{"formula": "single Mg atom on freestanding pristine monolayer PtSe2 in the 1T phase", "xc": "r2SCAN+rVV10", "remark": "not checked against measurements; may not be converged; a trap on the path costs more to leave", "barrier to pass through the sheet from where it lands [eV]": 1.00}
{"formula": "one Fe atom on free-standing monolayer h-BN with a four-atom hole (one N and its three neighbours) whose 6 rim atoms are replaced by O", "xc": "rev-vdW-DF2 on r2SCAN+rVV10 geometries", "remark": "not checked against measurements", "barrier to pass through the sheet from where it lands [eV]": 0.59}
{"formula": "single K atom on freestanding 1T-SnS2 monolayer with one S vacancy in the top S layer", "xc": "r2SCAN+rVV10", "remark": "not checked against measurements", "barrier to pass through the sheet from where it lands (from above) [eV]": 2.21, "barrier to pass through the sheet from where it lands (from below) [eV]": 2.53}
{"formula": "one Re atom on unsupported perfect graphene", "xc": "rev-vdW-DF2 on r2SCAN+rVV10 geometries", "remark": "not checked against measurements; assumes that the spin changes freely", "barrier to pass through the sheet from where it lands [eV]": 5.16}
{"formula": "single Rh atom on freestanding h-BN monolayer with a 21.8° tilt grain boundary of pentagon-heptagon (5-7) pairs containing B-B bonds", "xc": "rev-vdW-DF2 on r2SCAN+rVV10 geometries", "remark": "not checked against measurements", "barrier to pass through the sheet from where it lands (from above) [eV]": 3.06, "barrier to pass through the sheet from where it lands (from below) [eV]": 2.44}
{"formula": "single Co atom on freestanding GaSe monolayer with one Se vacancy in the top Se layer", "xc": "RPBE on r2SCAN+rVV10 geometries", "remark": "not checked against measurements; a trap on the path costs more to leave; from below, a trap on the path costs more to leave; leaving the opening costs more", "barrier to pass through the sheet from where it lands (from above) [eV]": 1.03, "barrier to pass through the sheet from where it lands (from below) [eV]": 0.18}
{"formula": "one Mo atom on free-standing pristine monolayer 1T-ZrS2", "xc": "RPBE on r2SCAN+rVV10 geometries", "remark": "not checked against measurements", "barrier to pass through the sheet from where it lands [eV]": 2.36}
{"formula": "one Ti atom on a free-standing trigonal-prismatic (1H) MoSe2 monolayer with two adjacent Se top-bottom pairs missing", "xc": "HSE06+rVV10 on r2SCAN+rVV10 geometries", "remark": "not checked against measurements; leaving the opening costs more", "barrier to pass through the sheet from where it lands [eV]": 0.48, "barrier to pass through the sheet from its deepest site [eV]": 0.66}
{"formula": "single Mo atom on freestanding GaSe monolayer with one Se vacancy in the top Se layer", "xc": "r2SCAN+rVV10", "remark": "not checked against measurements; the top is a crossing of two electronic states; a trap on the path costs more to leave; from below, a trap on the path costs more to leave; leaving the opening costs more", "barrier to pass through the sheet from where it lands (from above) [eV]": 1.98, "barrier to pass through the sheet from where it lands (from below) [eV]": 0.30}
{"formula": "single Pd atom on freestanding 1T-ZrS2 monolayer with one S vacancy in the top S layer", "xc": "HSE06+rVV10 on r2SCAN+rVV10 geometries", "remark": "not checked against measurements", "barrier to pass through the sheet from where it lands (from above) [eV]": 1.99, "barrier to pass through the sheet from where it lands (from below) [eV]": 1.27}
{"formula": "single Hf atom on free-standing monolayer 1H-MoSe2 with a single Mo vacancy", "xc": "rev-vdW-DF2 on r2SCAN+rVV10 geometries", "remark": "not checked against measurements; a trap on the path costs more to leave; leaving the opening costs more", "barrier to pass through the sheet from where it lands [eV]": 0.12}
{"formula": "single Ni atom on freestanding 1H-TaS2 monolayer with an S divacancy formed by removing the top and bottom S atoms of one column", "xc": "RPBE on rev-vdW-DF2 geometries", "remark": "not checked against measurements", "barrier to pass through the sheet from where it lands [eV]": 1.06}
{"formula": "one Co atom on a free-standing trigonal-prismatic (1H) WS2 monolayer with two adjacent S top-bottom pairs missing", "xc": "rev-vdW-DF2 on r2SCAN+rVV10 geometries", "remark": "not checked against measurements; assumes that the spin changes freely", "barrier to pass through the sheet from where it lands [eV]": 1.36}
{"formula": "single Mn atom on freestanding 1T-TiS2 monolayer with one S vacancy in the top S layer", "xc": "r2SCAN+rVV10", "remark": "not checked against measurements", "barrier to pass through the sheet from where it lands (from above) [eV]": 2.04, "barrier to pass through the sheet from where it lands (from below) [eV]": 2.01}
{"formula": "single Cd atom on freestanding h-BN monolayer with a 21.8° tilt grain boundary of pentagon-heptagon (5-7) pairs containing B-B bonds", "xc": "HSE06+rVV10 on r2SCAN+rVV10 geometries", "remark": "not checked against measurements", "barrier to pass through the sheet from where it lands (from above) [eV]": 7.65, "barrier to pass through the sheet from where it lands (from below) [eV]": 7.65}
{"formula": "one Sb atom on a free-standing trigonal-prismatic (1H) NbS2 monolayer missing one S atom from its upper face", "xc": "rev-vdW-DF2", "remark": "not checked against measurements", "barrier to pass through the sheet from where it lands (from above) [eV]": 3.90, "barrier to pass through the sheet from where it lands (from below) [eV]": 3.81}
{"formula": "one Al atom on a free-standing trigonal-prismatic (1H) MoS2 monolayer with two adjacent S top-bottom pairs missing", "xc": "r2SCAN+rVV10", "remark": "not checked against measurements; a trap on the path costs more to leave; leaving the opening costs more", "barrier to pass through the sheet from where it lands [eV]": 0.79}
{"formula": "one Ru atom on free-standing pristine monolayer 1H-WS2", "xc": "RPBE on r2SCAN+rVV10 geometries", "remark": "not checked against measurements; assumes that the spin changes freely", "barrier to pass through the sheet from where it lands [eV]": 4.42}
{"formula": "one Al atom on suspended single-layer 1H-WSe2 with a vacancy cluster of one W plus three nearest-neighbour Se atoms, cut from the top face", "xc": "HSE06+rVV10 on r2SCAN+rVV10 geometries", "remark": "not checked against measurements; a trap on the path costs more to leave; from below, a trap on the path costs more to leave; leaving the opening costs more", "barrier to pass through the sheet from where it lands (from above) [eV]": 0.12, "barrier to pass through the sheet from where it lands (from below) [eV]": 1.23}
{"formula": "one W atom on free-standing pristine monolayer 1H-MoS2, at 2% biaxial tension", "xc": "r2SCAN+rVV10", "remark": "not checked against measurements", "barrier to pass through the sheet from where it lands [eV]": 2.01}
{"formula": "K adatom on freestanding N-doped divacancy graphene with 4 N atoms substituted at the vacancy edge", "xc": "HSE06+rVV10 on r2SCAN+rVV10 geometries", "remark": "not checked against measurements", "barrier to pass through the sheet from where it lands [eV]": 4.38}
{"formula": "lone Al adatom on a suspended 1T-PtSe2 sheet, one layer thick, with a single Pt vacancy", "xc": "r2SCAN+rVV10", "remark": "not checked against measurements; a trap on the path costs more to leave; from below, a trap on the path costs more to leave; leaving the opening costs more", "barrier to pass through the sheet from where it lands (from above) [eV]": 0.25, "barrier to pass through the sheet from where it lands (from below) [eV]": 2.22}
{"formula": "one Hf atom on free-standing monolayer 1T-PtSe2 with two Se vacancies, one in each face and as close as they can be", "xc": "rev-vdW-DF2 on r2SCAN+rVV10 geometries", "remark": "not checked against measurements; a trap on the path costs more to leave", "barrier to pass through the sheet from where it lands [eV]": 1.00}
{"formula": "lone Sb atom on free-standing defective graphene with a two-atom vacancy", "xc": "rev-vdW-DF2 on r2SCAN+rVV10 geometries", "remark": "not checked against measurements; leaving the opening costs more", "barrier to pass through the sheet from where it lands [eV]": 1.07}